1. BF3 on fluorinated anatase-phase TiO2(101) with terminal and bridging F densities of 5.2 and 5.2 nm⁻², undissociated, 0.86 molecules/nm²: r2SCAN+rVV10 deformation energy of the substrate 0.01 eV, distortion energy of the adsorbate, E_dist,ads 0.01 eV, interaction energy between the distorted adsorbate and distorted surface -0.32 eV, dispersion component of the adsorption energy from the nonlocal correlation functional -0.15 eV, ΔZPE of adsorption 0.02 eV, maximum adsorbate vibrational wavenumber (harmonic approximation) 1467 cm⁻¹
2. [TeO(H2PO4)2(OH)3]− in water, octahedral, singlet, ligand bound by 2 phosphoryl O, protonated at phosphoryl O ×4; ligand, in any protonation state: phosphate: ωB97M-V/SMD//B3LYP-D4 with no outer waters lowest Te–O_P Wiberg bond index 0.42, highest Wiberg bond order from Te to the ligand's phosphoryl O 0.45, Te–O(oxo) WBI 0.82, lowest Te–OH Wiberg bond index 0.62, highest Wiberg bond index (WBI) between Te and a hydroxide ligand 0.66
3. Ir (Fm-3m), cleavage through a sheet of Li on Ir sites in the (111) plane, 3.91 Li per nm² or 1 per 4 primitive cells of the plane, neutral cell, cut between atomic planes 2.22 Å apart, with Li in the crystal before cleaving: r2SCAN meta-GGA partial charge on lithium from Bader analysis 0.86 e, nearest Li–Ir separation 2.705 Å, expansion perpendicular to the sheet -0.02 Å
4. Ru (elemental ruthenium) (#194), ordered Zn-for-Ru substitution (1 per 16 Ru sites), cell formula Ru15Zn, SG P-6m2, charge 0: r2SCAN meta-GGA lattice constant a_avg expressed for the parent unit cell 2.705 Å, average c-axis length normalized to the host unit cell 4.267 Å
5. non-crystalline Ga-Zn oxide of metal composition Ga:Zn = 1:1, Zn atom (neighbours O at 1.83 and 2.01 Å; H at 1.54 Å; nearest metal Ga at 3.03 Å; 1.54 Å from the defect) at an O vacancy holding one H (charge +1; as H on metal; the missing O was bonded to 1 Ga and 3 Zn; nearest metals Zn at 2.0 Å, Zn at 2.0 Å, Ga at 2.1 Å, Zn at 2.1 Å and Ga at 3.2 Å): r2SCAN meta-GGA (remark: such values missed their lab check; a learned potential made the glass) ⁶⁷Zn quadrupole coupling constant (C_Q) 50.3 MHz, electric-field-gradient (EFG) asymmetry η 0.78
6. a-InGaZnO4 with 6.9 surface OH sites per nm², band of the O-H stretch of OH bonded to Al and In (one mode per cell) at the reacting site after the step O-H* + AlMe3 → O-AlMe2* + CH4, 1.2 nm² supercell: rev-vdW-DF2 (remark: such values missed their lab check in r2SCAN+rVV10; one small patch, and a learned potential made the glass; the product may have lower forms) harmonic vibrational frequency 3704 cm⁻¹
7. activated complex through which Pt(CH2CHCH2)2 and GeH4 exchange ligands in the gas phase to form PtH(CH2CHCH2) and GeH3CH2CHCH2, singlet pathway, elementary step 2 of 2: ωB97X-D3(BJ) Ge–C distance (bond formed in the reaction) 2.27 Å, Mayer bond order of the Ge–C bond formed in the reaction 0.70
8. α-Ga2O3 (R-3c) with H on 2.08% of the O sites (1.3×10²¹ cm⁻³), periodic array of neutral dopants, at the undoped r2SCAN lattice, no spin-orbit coupling: HSE06 on r2SCAN geometries (remark: not checked against measurements; the mass is rough, as the band is strongly mixed) ratio of doped to pristine band group velocity at the Fermi level, with supercell folding corrected for 0.71
9. AlMo3 (#223), unsupported Ø 0.81 nm nanowire with [110] axial orientation, made, Al6Mo18 per period, 24 atoms in total: r2SCAN meta-GGA (remark: not checked against measurements; magnetic here, unlike the bulk, perhaps spuriously) energy per atom relative to the bulk crystal at 0 K 1.435 eV atom⁻¹, energy relative to bulk, normalised to the nominal surface area (T = 0 K) 3.08 J m⁻²
10. adsorbate-free Si0.5Ge0.5(100) with p(2×2) dimer buckling, recoil ejection of Si from the surface, kick along the outward normal to the Si atom, which has 3 Si-Ge and 1 Si-Si bonds to the surface and lies 1.55 Å below the highest atom, 1.22 nm² cell at 0 K, one trajectory after a recoil of 9.686 eV: r2SCAN molecular dynamics normal component of the Si kinetic energy after 61.34 fs 2.12 eV, normal component of the Si kinetic energy after 75.01 fs 1.43 eV, normal component of the Si kinetic energy after 94.04 fs 0.90 eV, normal component of the Si kinetic energy after 116.33 fs 0.61 eV
11. AlIr (#221), randomly distributed substitutional F on Ir sites, 6.1 defects per 100 lattice sites, i.e. 12% of the Ir sublattice: r2SCAN on PBEsol geometries (remark: many defects may have changed form on relaxing; not fully relaxed) N(E_F) 0.16 states/(eV atom)
12. amorphous ZrSiO4, reaction Si-O + H2 → Si-H + H-O of one molecule with one Si-O bond, at one 1.61 Å bond picked for a low transition state, with the attacked Si bonded to 4 O, and the leaving O to 1 Si and 1 Zr at an angle of 126° to the bond: rev-vdW-DF2 on r2SCAN+rVV10 geometries (remark: barely checked against measurements; a learned potential made the glass; other bonds change too; probably about 0.2 eV too low, to judge by coupled cluster on molecules; the search is unsure in glasses with a metal; the attacked bond doesn't fully break) TS energy (relative to the isolated molecule and bare glass) 1.36 eV, activation energy E_a from the lowest-energy pre-reaction state at the bond 1.35 eV
13. normal spinel magnesium aluminium oxide, Si_Al center: DD-RSH-CAM (remark: a lower state may be missing; the host's gap may be too wide; this method missed its lab check) trap level E_t − E_v (−/+) 8.40 eV, trap depth E_c − E_t (−/+) 0.83 eV
14. m-hafnium(IV) oxide, (C_O + V_O) complex, O sites with 4 Hf ligands, mean bond length 2.20 Å, and 3 Hf ligands, mean bond length 2.08 Å, net spin moment 1 μB when the charge is +3 and 0 μB when it is +2, metastable geometry at charge +3: HISS (remark: it has rearranged away from the named sites; one charge is never the lowest (negative U); such values missed their lab check) E_em for electron capture at q = +3 (vertical, if radiative) 2.81 eV, vertical absorption energy for exciting an electron from the defect at charge +2 to the conduction band 4.99 eV
15. P-3m1 HfS2 doped with 1.7×10^21 cm^-3 Ta on Hf sites (11.1% substitution), bulk layered structure, periodically repeated neutral impurities, r2SCAN+rVV10 lattice of the pure host, spin-orbit coupling not included: r2SCAN on r2SCAN+rVV10 geometries (remark: not checked against measurements) E_V(doped) − E_V(undoped) with the host cores aligned -0.033 eV, remaining spectral weight at the top of the valence band 99 %, Ta contribution to the valence band maximum 0.1 %, valence band edge spin splitting (minority minus majority) 0.010 eV, CBM shift upon doping, with host-core alignment -0.223 eV, unfolded weight at the conduction band edge E_c 76 %
16. α-Al2O3 (R-3c), interstitial Ag, charge +1, atom: Al with 6 O at 1.82 to 2.08 Å and 1 Ag at 2.25 Å, 2.3 Å from the defect: r2SCAN meta-GGA (remark: metastable, as the same atoms form a lower defect) ground-state q_Bader(Al) 2.48 e, defect-induced change in the Bader charge on aluminum -0.03 e